Simulation summary

RPBE ΔSCF on r2SCAN+rVV10 geometries run on pristine platinum (111) substrate, surface Pt atom (bonded to 9 Pt, and to N of the adsorbate; 0.1 Å above the adsorbate-free surface's top heavy atom; one of 2 alike) beside the adsorbed product of the step Hf(NMe2)4 → Hf(NMe2)3* + NMe2*, areal coverage of 0.94 per square nanometer (remark: its lab check passed, but had no case like this; the program warned about the relaxation's electronic state; the product may have lower forms) finished: binding energy of the Pt 4f7/2 photoemission line (zero at the Fermi level, calibrated using one measured line) = 71.35 eV, Pt 4f7/2 CLS relative to the substrate component = 0.29 eV
r2SCAN ΔSCF on r2SCAN+rVV10 geometries run on beta-Si₃N₄ (0001) (clean surface), Pt atom (in C8H12Pt; bonded to 3 C, and to N of the surface) of reacted Pt(MeCp)Me3 (split into C9H15Pt (on N and Si) and H (on N)), areal coverage of 0.67 per square nanometer (remark: its lab check passed, but had no case like this; the surface is metastable, as it has a lower form; its calibration, in a metal, may not carry over; other products may be lower; less sure for a transition metal in a compound) finished: E_B(Pt 4f7/2) (adsorbate-free surface E_vac = 0, calibrated to one experimental line) = 78.92 eV
r2SCAN ΔSCF on r2SCAN+rVV10 geometries run on pristine tantalum (110) substrate, Pt atom (in C8H13Pt; bonded to 3 C, and to 4 Ta of the surface) of reacted Pt(MeCp)Me3 (split into C8H13Pt (on Ta) and CH3 (on Ta)), areal coverage of 0.81 per square nanometer (remark: its lab check passed, but had no case like this; its calibration, in a metal, may not carry over; other products may be lower; less sure for a transition metal in a compound) finished: binding energy of the Pt 4f7/2 photoemission line (zero at the Fermi level, calibrated using one measured line) = 72.46 eV